A Ni atom occupying a Ga lattice site (NiGa) in corundum-type Ga2O3 (1 × 10^20 defects per cm^3, each with charge -1 and 2 unpaired electrons, no scattering by free carriers, mean over crystal directions) was studied in PBEsol (partly with r²SCAN force constants) + T-matrix and Boltzmann transport (remark: the same calculation in r2SCAN missed its lab check on dopants that give free carriers; the defect's scattering is probably a little low; leaves out scattering by the defect's spin or reorientation), where its lattice thermal conductivity suppression (1 − κ_L/κ_L,0) at 300 K equals 1.9 % and its defect-induced thermal resistivity at 300 K equals 1.3 m K/kW.
Interstitial Pt in diamond-cubic Ge (Fd-3m) (neutral, 1e20 defects/cm³) was studied in PBEsol (partly with r²SCAN force constants) + T-matrix and Boltzmann transport (remark: the same calculation in r2SCAN missed its lab check; from a small supercell, whose images affect the defect strongly; the host's gap nearly or wholly closes in this functional; rough, as an atom is too loosely held to be harmonic; sensitive to a small gap between the defect's levels), where its lattice thermal conductivity suppression (1 − κ_L/κ_L,0) at 300 K equals 55 % and its defect-induced thermal resistivity at 300 K equals 25 m K/kW.
Within HSE06 (partly with r²SCAN force constants) + T-matrix and Boltzmann transport, C at an interstitial site (C_i) in corundum (Al2O3) (charge state -2, free-carrier scattering neglected, defect concentration 1 × 10²⁰ cm⁻³, directionally averaged) (remark: the same calculation in r2SCAN missed its lab check on dopants that give free carriers; the defect's scattering is probably a little low) is found to have a lattice thermal conductivity suppression (1 − κ_L/κ_L,0) at 300 K of 30 % and a defect-induced thermal resistivity at 300 K of 11 m K/kW.
Within HSE06 (partly with r²SCAN force constants) + T-matrix and Boltzmann transport, interstitial Fe in wurtzite AlN (P63mc) (charge +3, 1 unpaired electron, no free-carrier scattering, 1e20 defects/cm³, averaged over directions) (remark: the same calculation in r2SCAN missed its lab check on dopants that give free carriers; the defect's scattering is probably a little low; leaves out scattering by the defect's spin or reorientation) is found to have a lattice thermal conductivity suppression (1 − κ_L/κ_L,0) at 300 K of 55 % and a defect-induced thermal resistivity at 300 K of 3.6 m K/kW.
A Cr atom occupying a Zn lattice site (CrZn) in B4 ZnO (1 × 10^20 defects per cm^3, each with charge +2 and 2 unpaired electrons, no scattering by free carriers, mean over crystal directions) was studied in PBEsol (partly with r²SCAN force constants) + T-matrix and Boltzmann transport (remark: the same calculation in r2SCAN missed its lab check on dopants that give free carriers; the defect's scattering is probably a little low; leaves out scattering by the defect's spin or reorientation), where its lattice thermal conductivity suppression (1 − κ_L/κ_L,0) at 300 K equals 23 % and its defect-induced thermal resistivity at 300 K equals 6.6 m K/kW.
A Sn atom occupying a Sb lattice site (SnSb) in zinc-blende GaSb (F-43m) (q = -1, defect density 1×10²⁰ cm⁻³, without phonon-carrier scattering) was studied in r²SCAN + T-matrix and Boltzmann transport (remark: this method missed its lab check on dopants that give free carriers; the defect's scattering is probably a little low), where its lattice thermal conductivity suppression (1 − κ_L/κ_L,0) at 300 K equals 10 % and its defect-induced thermal resistivity at 300 K equals 3.1 m K/kW.
Within HSE06 (partly with r²SCAN force constants) + T-matrix and Boltzmann transport, F at an interstitial site (F_i) in cubic AlP (q = -1, defect density 1×10²⁰ cm⁻³, without phonon-carrier scattering) (remark: the same calculation in r2SCAN missed its lab check on dopants that give free carriers; the defect's scattering is probably a little low; rough, as an atom is too loosely held to be harmonic) is found to have a lattice thermal conductivity suppression (1 − κ_L/κ_L,0) at 300 K of 59 % and a defect-induced thermal resistivity at 300 K of 14 m K/kW.
A C atom occupying an In lattice site (CIn) in zinc-blende InP (F-43m) (1×10²⁰ cm⁻³ defects in the -1 charge state, C displaced from the lattice site on relaxation, without phonon–carrier scattering) was studied in r²SCAN + T-matrix and Boltzmann transport (remark: this method missed its lab check on dopants that give free carriers; the defect's scattering is probably a little low; rough, as its electronic state depends on the k-points), where its lattice thermal conductivity suppression (1 − κ_L/κ_L,0) at 300 K equals 70 % and its defect-induced thermal resistivity at 300 K equals 36 m K/kW.
A Cl atom occupying a P lattice site (ClP) in 3C-GaP (neutral charge state, relaxed off-site Cl, defect density 1e20 cm^-3) was studied in PBEsol (partly with r²SCAN force constants) + T-matrix and Boltzmann transport (remark: the same calculation in r2SCAN missed its lab check; rough, as an atom is too loosely held to be harmonic), where its lattice thermal conductivity suppression (1 − κ_L/κ_L,0) at 300 K equals 76 % and its defect-induced thermal resistivity at 300 K equals 34 m K/kW.
A La atom occupying a Ga lattice site (LaGa) in wurtzite GaN (orientation-averaged, 1E20 defects/cm3, defect charge +1 e, 1 unpaired e⁻, free-carrier scattering not included) was studied in PBEsol (partly with r²SCAN force constants) + T-matrix and Boltzmann transport (remark: the same calculation in r2SCAN missed its lab check on dopants that give free carriers; the defect's scattering is probably a little low; leaves out scattering by the defect's spin or reorientation; rough, as its electronic state depends on the k-points; sensitive to a small gap between the defect's levels), where its lattice thermal conductivity suppression (1 − κ_L/κ_L,0) at 300 K equals 68 % and its defect-induced thermal resistivity at 300 K equals 9.5 m K/kW.
Co at an interstitial site (Co_i) in cubic BAs (q = +1, S = 2/2, without phonon–carrier scattering, n_def = 1×10²⁰ cm⁻³) was studied in r²SCAN + T-matrix and Boltzmann transport (remark: this method missed its lab check on dopants that give free carriers; leaves out scattering by the defect's spin or reorientation), where its lattice thermal conductivity suppression (1 − κ_L/κ_L,0) at 300 K equals 90 % and its defect-induced thermal resistivity at 300 K equals 5.9 m K/kW.
A La atom occupying a B lattice site (LaB) in c-BP (defect charge +1, spin moment 1 μ_B, off-site La configuration, n_def = 1×10²⁰ cm⁻³, scattering by free carriers excluded) was studied in r²SCAN + T-matrix and Boltzmann transport (remark: this method missed its lab check on dopants that give free carriers; leaves out scattering by the defect's spin or reorientation; rough, as its electronic state depends on the k-points; rough, as an atom is too loosely held to be harmonic), where its lattice thermal conductivity suppression (1 − κ_L/κ_L,0) at 300 K equals 80 % and its defect-induced thermal resistivity at 300 K equals 8.5 m K/kW.
Within r²SCAN + T-matrix and Boltzmann transport, a Fe atom occupying a B lattice site (FeB) in cubic BN (q = -1, S = 4/2, without phonon–carrier scattering, n_def = 1×10²⁰ cm⁻³) (remark: this method missed its lab check on dopants that give free carriers; the defect's scattering is probably a little low; leaves out scattering by the defect's spin or reorientation) is found to have a lattice thermal conductivity suppression (1 − κ_L/κ_L,0) at 300 K of 59 % and a defect-induced thermal resistivity at 300 K of 1.8 m K/kW.
A Ge atom occupying a Zn lattice site (GeZn) in zinc-blende ZnSe (F-43m) (q = +2, defect density 1×10²⁰ cm⁻³, without phonon-carrier scattering) was studied in PBEsol (partly with r²SCAN force constants) + T-matrix and Boltzmann transport (remark: the same calculation in r2SCAN missed its lab check on dopants that give free carriers; the defect's scattering is probably a little low; the change in the bonds probably reaches beyond the atoms calculated), where its lattice thermal conductivity suppression (1 − κ_L/κ_L,0) at 300 K equals 16 % and its defect-induced thermal resistivity at 300 K equals 10 m K/kW.
A Co atom occupying a Zn lattice site (CoZn) in ZnInGaO4 (R3m) (ordered supercell, charge state 0, 3 unpaired spins, 1E+20 defects/cc, isotropic average) was studied in HSE06 (partly with r²SCAN force constants) + T-matrix and Boltzmann transport (remark: the same calculation in r2SCAN missed its lab check; leaves out scattering by the defect's spin or reorientation; the real, disordered material conducts heat much less well; probably a little high, from the phonon mesh), where its lattice thermal conductivity suppression (1 − κ_L/κ_L,0) at 300 K equals 0.80 % and its defect-induced thermal resistivity at 300 K equals 0.33 m K/kW.
A Mo atom occupying an Al lattice site (MoAl) in B3 AlSb (q = +1, S = 2/2, without phonon–carrier scattering, n_def = 1×10²⁰ cm⁻³) was studied in r²SCAN + T-matrix and Boltzmann transport (remark: this method missed its lab check on dopants that give free carriers; the defect's scattering is probably a little low; leaves out scattering by the defect's spin or reorientation), where its lattice thermal conductivity suppression (1 − κ_L/κ_L,0) at 300 K equals 55 % and its defect-induced thermal resistivity at 300 K equals 19 m K/kW.